First-principles data

- NH$_{4}$NbCl$_{3}$ [P2$_{1}$/m]: r2SCAN+rVV10 E$_{f}$ -0.91 eV atom⁻¹
- AsCl2F7 [P1]: r2SCAN+D4 E$_{f}$ -1.49 eV atom⁻¹